Calculations on gaseous Zn(OH)(Me-amd) (name: (N,N'-dimethylacetamidinato)(hydroxo)zinc) with ωB97M-V//ωB97X-D3(BJ) yield a change in the cation's energy on relaxing from the neutral's geometry of -0.16 eV. Calculations on gaseous CF3CH2OH (name: 2,2,2-trifluoroethanol) with ωB97M-V//ωB97X-D3(BJ) yield a change in the cation's energy on relaxing from the neutral's geometry of -0.69 eV. Calculations on gaseous MoCl3Br (name: bromotrichloromolybdenum) with ωB97M-V//ωB97X-D3(BJ) yield a change in the cation's energy on relaxing from the neutral's geometry of -0.18 eV and a change in the anion's energy on relaxing from the neutral's geometry of -0.79 eV. Calculations on gaseous Ti(OtBu) (name: (tert-butoxo)titanium) with ωB97M-V//ωB97X-D3(BJ) (remark: a ground state's spin is unsure) yield a change in the cation's energy on relaxing from the neutral's geometry (the cation is rearranged) of 0.05 eV and a change in the anion's energy on relaxing from the neutral's geometry of -0.21 eV. Calculations on gaseous HfF(NMe2)2 (name: bis(dimethylamido)fluorohafnium) with ωB97M-V//ωB97X-D3(BJ) yield a change in the cation's energy on relaxing from the neutral's geometry of -0.21 eV and a change in the anion's energy on relaxing from the neutral's geometry of -0.01 eV. Calculations on gaseous PH(NHMe)2 (name: bis(methylamino)phosphine) with ωB97M-V//ωB97X-D3(BJ) yield a change in the cation's energy on relaxing from the neutral's geometry of -1.02 eV. With ωB97M-V//ωB97X-D3(BJ), we obtain for gaseous IrCl3Br (name: bromotrichloroiridium) (remark: a ground state's spin is unsure) a change in the cation's energy on relaxing from the neutral's geometry of -1.08 eV and a change in the anion's energy on relaxing from the neutral's geometry of -0.18 eV. Calculations on gaseous HfMe(NMe2) (name: (dimethylamido)(methyl)hafnium) with ωB97M-V//ωB97X-D3(BJ) (remark: the spin-orbit correction may lower a closed shell slightly too much) yield a change in the cation's energy on relaxing from the neutral's geometry of -0.22 eV. With ωB97M-V//ωB97X-D3(BJ), we obtain for gaseous ScCl2(SMe) (name: dichloro(methanethiolato)scandium) a change in the cation's energy on relaxing from the neutral's geometry of -0.58 eV and a change in the anion's energy on relaxing from the neutral's geometry of -0.27 eV. Calculations on gaseous Li(OAc) (name: (acetato)lithium) with ωB97M-V//ωB97X-D3(BJ) yield a change in the cation's energy on relaxing from the neutral's geometry of -0.89 eV. Calculations on gaseous GaF2Cl (name: chlorodifluorogallium) with ωB97M-V//ωB97X-D3(BJ) yield a change in the cation's energy on relaxing from the neutral's geometry of -0.65 eV and a change in the anion's energy on relaxing from the neutral's geometry of -1.31 eV. Calculations on gaseous BBr3(OMe2) (name: tribromo(dimethyl ether)boron) with ωB97M-V//ωB97X-D3(BJ) yield a change in the cation's energy on relaxing from the neutral's geometry of -0.51 eV.